Computed values

Crystal  Symmetry  System  Functional  Result  experimental value
Al₂AsGaP₂  #156  -  PET-MAD-S 1.6 (machine-learned potential)  mean κ_lat (T = 300 K) 43.34 W/m·K; phonon thermal conductivity κph in the plane normal to c at 300 K 47.40 W/m·K; c-axis phonon thermal conductivity κph at T = 300 K 35.22 W/m·K; isotopically pure lattice thermal conductivity κ_pure at 300 K, averaged over x, y and z 44.01 W/m·K  -
AsKS₂  #166  -  PBEsol  volume 22.4 Å³/atom  -
monoclinic LaNbO₄  -  -  PET-OMAD-S (machine-learned potential)  compression modulus 117 GPa  bulk modulus = 111 GPa
N₂SiZn  #156  (0001)-plane biaxial strain: -1%  PBEsol+U  volume 10.0 Å³/atom  -